First-principles data

crystal & case & functional & remark & result \\
\hline
hydroxylated α-cristobalite SiO₂(101) (single silanols, 4.9 OH/nm²) & band of the Si-O stretch of OH bonded to Si (mixed with the bend of OH bonded to Si; antisymmetric Si-O stretch of OH bonded to Si; 5 modes per cell) at the reacting site before the step Si-O-H* + HfCl4 → Si-O-HfCl3* + HCl (earlier: SiCl4 binds at O-H and loses Cl as HCl, then H2O replaces the grafted group's Cl with OH, releasing HCl (three times)), cell covering 1.6 square nanometres & GGA-PBEsol & such values missed their lab check in r2SCAN+rVV10 & harmonic wavenumber (intensity-weighted mean) 899 cm-1 \\
β-Si₃N₄(0001) (NH₂: 6.0 nm⁻², NH: 6.0 nm⁻²) & band of the scissor of NH2 bonded to Si (4 modes per cell) at the reacting site before the step Ru(chd)(CO)3 → Ru(chd)(CO)2* + CO (chd = 1,3-cyclohexadiene), cell covering 1.5 square nanometres & GGA-PBEsol & such values missed their lab check in r2SCAN+rVV10 & harmonic wavenumber (intensity-weighted mean) 1444 cm-1 \\
(-111) facet of monoclinic HfO₂ hydroxylated to 2.3 terminal and 2.3 bridging OH sites per nm² & band of the Hf-O stretch of O bonded to three Hf and Si (one mode per cell) at the reacting site after the step O-H* + SiCl4 → O-SiCl3* + HCl, cell covering 1.3 square nanometres & GGA-PBEsol & such values missed their lab check in r2SCAN+rVV10; the product may have lower forms; less sure, as it couples to atoms that were held & harmonic wavenumber 448 cm-1 \\